1. ZrTi2Co3 (P4/mmm), (110) surface: DFT-r2SCAN ΔE_H* (r2SCAN) -0.96 eV, ΔE_O* (r2SCAN) -2.71 eV, r²SCAN adsorption energy difference ΔE_H* − ΔE_O* 1.76 eV
2. hexagonal V3AsTe3(10-10) surface (P6_3/m), slab: large: DFT-r2SCAN ΔE_H* (r2SCAN) -0.45 eV, ΔE_S* (r2SCAN) -1.34 eV, r²SCAN adsorption energy difference ΔE_H* − ΔE_S* 0.89 eV
3. spinel zinc chromite(100) surface: DFT-r2SCAN ΔE_H* (r2SCAN) -0.12 eV
4. tetragonal MgZrGa2 (P4/mmm): DFT-r2SCAN (remark: −0.34 eV on another face) ΔE_H* (r2SCAN) -0.54 eV
5. tetragonal LiSc3Te4(100) surface (I4/mmm): DFT-r2SCAN ΔE_H* (r2SCAN) 0.10 eV
6. cubic TaRu3(111) surface (Pm-3m): DFT-r2SCAN ΔE_H* (r2SCAN) -0.794 eV
7. hexagonal ScNiAl(11-21) surface (P-62m): DFT-r2SCAN ΔE_H* (r2SCAN) -0.87 eV, E_ads of CH3 (r2SCAN) -0.09 eV, atomic hydrogen adsorption energy minus CH3 adsorption energy from the r²SCAN meta-GGA -0.78 eV
8. orthorhombic KCu3O4(001) surface (Cmmm), slab: large: DFT-r2SCAN ΔE_H* (r2SCAN) -0.84 eV
9. PdPt2Sb2 (R-3m), slab: large: DFT-r2SCAN ΔE_H* (r2SCAN) -0.32 eV, ΔE_S* (r2SCAN) -0.57 eV, r²SCAN adsorption energy difference ΔE_H* − ΔE_S* 0.25 eV
10. Ti8ON7 (Fm-3m), (100) surface: DFT-r2SCAN ΔE_H* (r2SCAN) -0.27 eV, E_ads of OH (r2SCAN) -1.532 eV, atomic hydrogen adsorption energy minus OH adsorption energy from the r²SCAN meta-GGA 1.26 eV
11. cubic Co3CdN(100) surface (Pm-3m): DFT-r2SCAN ΔE_H* (r2SCAN) -0.50 eV, ΔE_S* (r2SCAN) -2.194 eV, r²SCAN adsorption energy difference ΔE_H* − ΔE_S* 1.70 eV
12. orthorhombic ZrTi2S(130) surface (Cmcm): DFT-r2SCAN ΔE_H* (r2SCAN) -1.30 eV, E_ads of OH (r2SCAN) -2.633 eV, atomic hydrogen adsorption energy minus OH adsorption energy from the r²SCAN meta-GGA 1.33 eV
13. cubic WMn3Ni12(111) surface (Im-3m), slab: large: DFT-r2SCAN ΔE_H* (r2SCAN) -0.73 eV, ΔE_Cl* (r2SCAN) -1.73 eV, r²SCAN adsorption energy difference ΔE_H* − ΔE_Cl* 1.01 eV
14. tetragonal Zr2Rh(110) surface (I4/mmm): DFT-r2SCAN ΔE_H* (r2SCAN) -0.932 eV
15. Cu2NiSnO4 (P2/m), (11-1) surface: DFT-r2SCAN ΔE_H* (r2SCAN) -0.15 eV
16. orthorhombic Rh13Pt3(111) surface (Amm2): DFT-r2SCAN ΔE_H* (r2SCAN) -0.683 eV, E_ads of CO (r2SCAN) -2.25 eV, atomic hydrogen adsorption energy minus CO adsorption energy from the r²SCAN meta-GGA 1.56 eV